First-principles data

HfZrO4 [Pc], La on Hf's site next to Y on Zr's site, polar orthorhombic phase, Hf and Zr in alternate (001) planes, charge -1, spin 1/2, about C1 symmetry, nucleus: La with 8 O at 2.22 to 3.07 Å, part of the defect, 4.71 Å from the atom with the most spin
functional: DD-PBE0 on HSE06 geometries
remark: this charge is never the stable one; the defect's images may have set the spin's place
net unpaired spin inside the atomic Voronoi polyhedron: 0.010 electrons

monoclinic HfO2(001) hydroxylated to 7.6 bridged OH groups/nm², surface Hf atom (bonded to 6 O, and to F of the adsorbate; 1.5 Å below the adsorbate-free surface's top heavy atom) beside reacted MoF6 (split into F5MoO (with O from the slab, on Hf) and F (on Hf)), coverage 0.95 per nm²
functional: r2SCAN+rVV10
remark: other products may be lower
length of the shortest hafnium–oxygen bond: 2.01 Å
longest Hf-O bond distance: 2.25 Å
Hf(surface)-F(adsorbate) bond distance: 2.16 Å

bare Rh(111), ordered monolayer of the carboxylic acid C12H24O2 (R-COOH → RCOO* + ½ H2, R = undecyl), 5.36 molecules per nm², 1 per cell
functional: optB88-vdW on rev-vdW-DF2 geometries
remark: not checked against measurements; noisy by about 0.05 eV
work function Φ of the uncoated substrate: 5.47 eV

bare AlN(10-10), O atom (bonded to 3 Al of the surface) of reacted W(CO)6 (split into C6O5W (on Al and N) and O (on Al)), coverage 1.08 per nm²
functional: r2SCAN ΔSCF on r2SCAN+rVV10 geometries
remark: its lab check passed, but had no case like this; other products may be lower
O 1s core-level binding energy (CLBE, from the surface's pre-adsorption vacuum level, aligned to one measured peak): 536.29 eV

anatase TiO2(101) without adsorbates, reaction Ti* + Hdmae(g) → Ti(dmae)* + H* (on O) (dmae = 2-dimethylaminoethoxide) at a top Ti atom (originally bonded to 5 O), 1.55 nm² cell
functional: rev-vdW-DF2//r2SCAN+rVV10
remark: not checked against measurements
reaction energy of ligand uptake: -1.74 eV

amorphous indium zinc oxide with an atomic In:Zn ratio of 1:5, Zn atom (bonded to 4 O at 1.91 to 2.04 Å) (the higher in coupling of 2 such), defect-free, quenched sample 4
functional: LAK on r2SCAN geometries
remark: such values missed their lab check; a learned potential made the glass
⁶⁷Zn C_Q: 23.9 MHz

an SnS-type monolayer of SnGeSeTe (Ge and Te above, Sn and Se below), relaxed from a polar start
functional: LDA
remark: not checked against measurements
mean effective charge of a metal cation over its polar off-centre shift: 6.9 e

ZnEt2 adsorbed on zinc-blende ZnS(110), with one H2S for each top Zn, a third of them split into SH and H, coverage 0.82 per nm², intact
functional: ωB97M-V//r2SCAN+rVV10
remark: not checked against measurements
binding energy to the surface (negative if bound): -0.82 eV

interstitial In near the interface of amorphous HfO2 on amorphous InGaZn4O7, 0.4 Å into the amorphous HfO2 from interface 1, bonded to 4 O at charge +3, bonded to 3 O at charge +1, Fermi level at the VBM of amorphous InGaZn4O7, against tetragonal In
functional: HISS
remark: one site in one model; includes a wider rearrangement of the stack; the defect moves or rebonds away from this site; not converged with the cell's size; a hybrid's energy for a metal is a doubtful reference; not checked against measurements
formation energy, charge state +2: -4.20 eV
formation energy, charge state +1: -1.09 eV

Ba,Ta-codoped polar orthorhombic Hf0.5Zr0.5O2 (Pca2₁) with 6.25% Ba and 12.5% Ta on the cation sites, stress-free, one quasi-random Hf13Zr13Ta4Ba2O64 cell, uniform polarization reversal with the polar and spacer layers swapping roles
functional: LDA
remark: not checked against measurements
ΔE between final and initial polarization states, E_final − E_initial, with dopants kept on their original sites: 0.1 meV per formula unit
half the switched polarization along c: 52.1 μC/cm2

gaseous InMe(hfac), name: (hexafluoroacetylacetonato)(methyl)indium
functional: G0W0@ωB97X-D3(BJ)//ωB97X-D3(BJ)
remark: not checked against measurements
binding energy of occupied level 1 counted down from the HOMO, degenerate levels counted once: 8.0 eV
binding energy of occupied level 2 counted down from the HOMO, degenerate levels counted once: 10.0 eV
binding energy of occupied level 3 counted down from the HOMO, degenerate levels counted once: 10.6 eV
binding energy of occupied level 4 counted down from the HOMO, degenerate levels counted once: 11.0 eV
binding energy of occupied level 5 counted down from the HOMO, degenerate levels counted once: 11.4 eV
binding energy of occupied level 6 counted down from the HOMO, degenerate levels counted once: 12.7 eV

amorphous phase of In-Ga-Zn-O with 1:4:1 cation stoichiometry, O atom (bonded to 2 Ga and 1 Zn; to 2 Ga and 2 Zn without the defect; 2.92 Å from the defect) at an O vacancy (charge 0; the missing O was bonded to 1 Ga and 2 Zn; nearest metals Zn at 1.5 Å, Ga at 1.7 Å, Zn at 1.9 Å, Ga at 3.2 Å and In at 3.6 Å)
functional: r2SCAN
remark: such values missed their lab check; a learned potential made the glass; includes a lasting rearrangement of the glass
nuclear quadrupole coupling constant C_Q of ¹⁷O: 4.94 MHz
EFG asymmetry parameter η: 0.07

Ga DB (N_3 back-bonds) with added H near the Al2O3/Al0.25Ga0.75N(0001) interface, 0.8 Å into the Al0.25Ga0.75N from interface 1, the Ga face, (0001), of Al0.25Ga0.75N against Al2O3
functional: HISS
remark: one site in one model; a lower structure may be missing; the passivant doesn't stay bonded at the defect; the defect moves or rebonds away from this site; its depth differs with its charge; not checked against measurements
H binding energy at fixed charge state q = +1 (free-atom reference, positive = bound): 0.96 eV

MoC [P-6m2], dissolved Be, rich limits set by the pure elements or spontaneous vacancies, ignoring other compounds
functional: optB86b-vdW on r2SCAN geometries
remark: the same calculation in r2SCAN missed its lab check
Mo-rich equilibrium activation enthalpy of diffusion via V_Mo, with its most stable site as the zero of energy: 11.92 eV
equilibrium activation energy for diffusion by the C vacancy mechanism, relative to its most stable site (Mo-rich limit): 5.81 eV
equilibrium activation energy for diffusion by the Mo vacancy mechanism, relative to its most stable site (C-rich limit): 11.02 eV
C-rich equilibrium activation enthalpy of diffusion via V_C, with its most stable site as the zero of energy: 6.71 eV

α-cristobalite SiO2(101) surface with 4.9 single silanol groups per nm², band of the bend of CH bonded to two C and Hf (mixed with the C-C stretch of CH bonded to two C and Hf; the highest in wavenumber of 6 such; 4 modes per cell) at the reacting site after the step O-H* + HfCp2Cl2 → O-Hf(C5H5)2Cl* + HCl, 1.6 nm² cell
functional: PBEsol
remark: such values missed their lab check in r2SCAN+rVV10; the product may have lower forms
intensity-weighted ⟨ν̃_harm⟩: 1429 1/cm

Si(100)-(2×1), with one H on each dimer atom, band of the antisymmetric C-H stretch of CH3 bonded to C (12 modes per cell) at the reacting site after the step Si-H* + Hf(NEt2)4 → Si-Hf(NEt2)3* + HNEt2, 1.2 nm² cell
functional: r2SCAN+rVV10
remark: the product may have lower forms
lower end of the band's harmonic frequency range: 3081 1/cm
maximum harmonic wavenumber among the band's modes: 3113 1/cm

single-layer h-BN, reaction ZnEt2 → ZnEt* + Et* (dissociative adsorption), 1.35 nm² cell
functional: r2SCAN+rVV10
remark: charges from the smooth valence density
Σq_Bader over the gas-derived atoms at the TS: 0.09 e
Bader net charge of the atoms supplied by the gas, with the products adsorbed: -0.02 e

amorphous Ga-Zn oxide (Ga:Zn = 1:5), O atom (bonded to 1 Ga and 2 Zn; 2.73 Å from the defect) at interstitial H (charge +1; as a hydroxyl; nearest metals Zn at 2.5 Å, Ga at 2.5 Å, Zn at 2.5 Å, Zn at 2.6 Å and Zn at 2.7 Å)
functional: r2SCAN
remark: not checked against measurements; a learned potential made the glass; without the cell's charged background, about 0.2 eV higher per unit of positive charge; with the core hole its sign may differ
initial-state oxygen 1s core-electron binding energy minus its mean value in the film without defects: -0.53 eV
O 1s BE shift (initial state only, same atom, defective minus pristine): -0.12 eV

gas-phase dissociative electron attachment e⁻ + InBr3(SMe2) → InBr2(SMe2)⁻ + Br
functional: CCSD(T)//ωB97X-D3(BJ)
remark: not checked against measurements
thermochemical onset at 0 K: 0.49 eV

amorphous In-Ga oxide (In:Ga = 1:5), Ga atom (bonded to 4 O; 2.93 Å from the defect) at an O vacancy (charge +2; the missing O was bonded to 3 Ga; nearest metals Ga at 2.2 Å, Ga at 2.6 Å, Ga at 2.9 Å, Ga at 3.1 Å and Ga at 3.1 Å)
functional: HSE06 on r2SCAN geometries
remark: such values missed their lab check; a learned potential made the glass; the sign means little, as η is near 1
⁷¹Ga quadrupole coupling C_Q (eQV_zz/h): 12.8 MHz

zinc-blende GaAs [F-43m], Se on As's site next to interstitial H, charge +1, spin 1/2, about C3v symmetry, nucleus: Ga with 4 As at 2.44 to 2.45 Å, 6.82 Å from the atom with the most spin, mean of 3 alike
functional: PBEsol on HSE06 geometries
remark: this charge is never the stable one; the isotropic part lacks core polarization
⁶⁹Ga isotropic hyperfine coupling: 38.6 MHz
b(⁶⁹Ga) (axial hf term, A∥ = a + 2b): 3.12 MHz

gallium dangling bond back-bonded to three N atoms with an O atom added, near the interface of SiO2 on the polar faces of Al0.25Ga0.75N, 0.6 Å into the Al0.25Ga0.75N from interface 1, the metal face, (0001), of Al0.25Ga0.75N against SiO2
functional: HSE06
remark: one site in one model; the passivant also bonds to other atoms
total spin magnetisation in charge state -1: 0.00 μ_B
O–Al bond length, the shortest bond of the O atom, in charge state -1: 1.910 Å
Q(O) from IAO analysis, charge state -1: -0.81 e

amorphous In-Ga oxide (In:Ga = 2:1), O atom (neighbours Ga at 1.98 Å (which has 5 O), In at 2.14 Å (5 O), In at 2.18 Å (6 O), In at 2.27 Å (6 O)), defect-free, quenched sample 8, 1 eV broadening, energy scale calibrated to ZnO's measured peak
functional: LAK with a full core hole on r2SCAN geometries
remark: not checked against measurements; a learned potential made the glass
σ_peak (O K-edge absorption, 1st of 3 peaks): 1.09 Mb
O K-edge absorption cross section at the 2nd of 3 peaks: 0.71 Mb
O K-edge absorption cross section at the 3rd of 3 peaks: 0.63 Mb

gaseous GeCl(NH2), name: amidochlorogermanium
functional: G0W0@ωB97X-D3(BJ)//ωB97X-D3(BJ)
binding energy of occupied level 7 counted down from the HOMO, degenerate levels counted once: 17.5 eV